Computed values

LaCoNiAs2, film with its surfaces parallel to the (100) planes, about 8 Å thick, with Ce for the outermost La
functional: BLYP+U+SOC
remark: doubtful
magnetization M: 0.1 Bohr magnetons per atom

PuI3 in Cmcm, 2D slab, 1 layer
functional: rVV10+U
magnetization M: 1.2 Bohr magnetons per atom

FeCr2S4 in C2/m, (001) face, 10.2 Å film
functional: HSE06
magnetization M: 1.1 Bohr magnetons per atom

Ta6Ru5Rh, film with its surfaces parallel to the (100) planes, about 12 Å thick ({110} on the underlying tetragonal axes), with Mn for the outermost Ru
functional: HSE03
magnetization M: 0.5 Bohr magnetons per atom

TiRu, film with its surfaces parallel to the (110) planes, about 9 Å thick, with Fe for the outermost Ti
functional: WC
magnetization M: 0.9 Bohr magnetons per atom

HfCrP in P-62m, (10-10) face, 11.4 Å film
functional: PBEsol
magnetization M: 0.3 Bohr magnetons per atom

half-Heusler TmNiSb, (110) face, 4.4 Å film
functional: r²SCAN
remark: doubtful: the cell isn't fully relaxed
magnetization M: 0.6 Bohr magnetons per atom

FeMnNi3 in Imm2
functional: r²SCAN
remark: doubtful: it relaxed to a cell whose proportions differ from the given one's by over 8%
magnetization M: 1.8 Bohr magnetons per atom

VF3 in Pnma, (001) surface, 7.8 Å film
functional: r²SCAN
magnetization M: 0.5 Bohr magnetons per atom

CrCu8 in I4/mmm, (001) face, 3.6 Å film
functional: r²SCAN
magnetization M: 0.5 Bohr magnetons per atom

CrCoPt2 in P4/mmm
functional: LDA (VWN)
remark: doubtful
magnetization M: 0.3 Bohr magnetons per atom

PaCl4 in I4_1/amd, (001) face, 13.1 Å film
functional: mTASK
magnetization M: 0.2 Bohr magnetons per atom

CrRu2 in C2/m, (001) face, 18.1 Å film
functional: r²SCAN
remark: doubtful: the run may have ended in a false, metastable or unconverged electronic or spin state
magnetization M: 0.3 Bohr magnetons per atom

RuTlF6 in R-3m, (11-20) face, 11.6 Å film
functional: SCAN+rVV10
magnetization M: 0.4 Bohr magnetons per atom

VCrFe2 in F-43m, (110) face, 8.0 Å film
functional: AM05
remark: doubtful
magnetization M: 0.8 Bohr magnetons per atom

MgLa2RhO6 in P21/c, (010) surface, 8.4 Å film
functional: HSE06
magnetization M: 0.1 Bohr magnetons per atom

Hf2MnRh in Fm-3m, (110) face, 6.7 Å film
functional: PBEsol
magnetization M: 0.4 Bohr magnetons per atom

Ti3Pd2 in P4/mmm
functional: rMS-RPBEl
magnetization M: 0.2 Bohr magnetons per atom

Nb2FeGa3 in P6_3/mmc, (10-10) face, 8.7 Å film
functional: HISS
remark: doubtful
magnetization M: 0.3 Bohr magnetons per atom

Cs4CrSe3S in Cm
functional: HSE06
magnetization M: 0.2 Bohr magnetons per atom

CoCu2Al in C2/m, (010) surface, 5.4 Å film
functional: r2SCAN+rVV10
magnetization M: 0.4 Bohr magnetons per atom

KRuPb2O6 in P2_1/c, (010) face, 12.5 Å film
functional: HSEsol
magnetization M: 0.2 Bohr magnetons per atom

GdAlF6 in Fm-3m
functional: HSE06
magnetization M: 0.9 Bohr magnetons per atom

VFe2Pt2 in C2/m, (100) face, 8.9 Å film
functional: r²SCAN
remark: doubtful
magnetization M: 0.9 Bohr magnetons per atom

CoPtCu2 in P4mm, (110) face, 7.5 Å film
functional: PBEsol
magnetization M: 0.5 Bohr magnetons per atom

Ni5Al in P-62m, (10-10) face, 3.7 Å film
functional: LDA
magnetization M: 0.4 Bohr magnetons per atom

EuRu2Si2 in I4/mmm
functional: r²SCAN
magnetization M: 1.4 Bohr magnetons per atom

Nb5CrMn4 in P4/mmm, (110) face, 6.4 Å film
functional: PBEsol
magnetization M: 0.5 Bohr magnetons per atom

TbPd2Ge2 in I4/mmm, (100) face, 8.4 Å film
functional: r²SCAN
magnetization M: 1.2 Bohr magnetons per atom

Ru7Co in P-6m2, (11-20) face, 5.4 Å film
functional: PBEsol
magnetization M: 0.2 Bohr magnetons per atom

Ir4CoAl5 in P4/mmm
functional: HSE12s
magnetization M: 0.1 Bohr magnetons per atom

RhCo3 in P6_3/mmc, (0001) face, 6.1 Å film
functional: HSE06
remark: doubtful: the cells may be in different spin or electronic states, so their differences needn't come from the stated change
magnetization M: 1.8 Bohr magnetons per atom